{"formula": "bare Co(0001)", "case": "surface Co atom (bonded to 9 Co, and to Cl of the adsorbate; 0.1 Å above the adsorbate-free surface's top heavy atom; one of 6 alike) beside reacted AlMeCl2 (split into CH3Al (on Co) and 2 × Cl (on Co)), coverage 1.19 per nm²", "xc": "r2SCAN+rVV10", "remark": "other products may be lower", "shortest bond length Co-Co [Å]": 2.41, "longest bond length Co-Co [Å]": 2.56, "bond length Co-Cl (to the adsorbate) [Å]": 2.34}